First-principles data

| Formula | Space group | Case | Functional | Remark | Result |
|---|---|---|---|---|---|
| Mg3IrO6 | R-3 | Pt_Ir defect (site 2 of 2), 1 in 4 | PBEsol | not the ground state; doubtful: two programs disagree under PBEsol | density of states within about 0.4 eV of the Fermi energy 0.402 states/eV per atom; total spin magnetic moment of the cell 6.943 μB; maximum atom-resolved spin moment 1.070 μB |
| La5Si2Sb | Fmmm | neutral Sb_Si defect (site 2 of 2), 32-atom cell | PBEsol | - | density of states within about 0.4 eV of the Fermi energy 1.170 states/eV per atom |
| ZrCd3 | Pm-3m | neutral Cd-on-Zr antisite, 32-atom cell | r²SCAN | - | density of states within about 0.4 eV of the Fermi energy 0.656 states/eV per atom |
| CaIn2Ge2 | P-3m1 | Na_Ca defect, 1 in 6 | r²SCAN+SOC | doubtful: the k-mesh, or the interpolation on it, may be too coarse | density of states within about 0.4 eV of the Fermi energy 0.147 states/eV per atom |
| Ti3AgCu4 | Pmm2 | neutral Vac_Ti defect (next to 2 Ag, 7 Cu and 3 Ti), 32-atom cell | r²SCAN | - | density of states within about 0.4 eV of the Fermi energy 0.789 states/eV per atom |
| FeNiAl2 | P4/mmm | Au_Ni defect, 1 in 8 | vdW-DF3-opt1 | - | density of states within about 0.4 eV of the Fermi energy 0.560 states/eV per atom |
| Ba3Pt4Sn4 | I-43m | Sb_Sn defect, 12.5% Sb | HISS | - | density of states within about 0.4 eV of the Fermi energy 0.444 states/eV per atom |
| Sr2Au2Sb | P4/mbm | - | optB88-vdW | - | density of states within about 0.4 eV of the Fermi energy 0.450 states/eV per atom |